DFT results

| compound | symmetry | method | result |
|---|---|---|---|
| monoclinic Sr2Pd2Ag | C2/c | DFT-r2SCAN | density of states within about 0.2 eV of the Fermi energy 0.306 states/eV per atom; shear modulus (VRH average) 20.99 GPa; Young's modulus (Voigt–Reuss–Hill average) 55.83 GPa; total energy with respect to the Immm structure 9.08 meV per atom; Poisson's ratio from the Hill-averaged bulk and shear moduli 0.330; longitudinal acoustic velocity (polycrystalline average) 3.500 km/s |
| triclinic Fe4Co6Pd5Pt | P-1 | DFT-HSE06 | total magnetic moment per atom 1.65 Bohr magnetons per atom |